Computed values

## fluorinated (001) surface of monoclinic HfO2 with a bridging F coverage of 7.6 nm⁻², surface Hf atom (bonded to 4 O and 2 F, and to N of the adsorbate; 0.9 Å below the adsorbate-free surface's top heavy atom) beside intact adsorbed SiMe2(NMe2)2, surface coverage 0.95 nm⁻²
PBEsol ΔSCF on r2SCAN+rVV10 geometries results
remark: its lab check passed, but had no case like this; one of several forms of this termination; the surface is metastable, as it has a lower form; its calibration, in a metal, may not carry over; less sure for a transition metal in a compound
EB(Hf 4f7/2) (adsorbate-free surface E_vac = 0, calibrated to one experimental line): 22.24 eV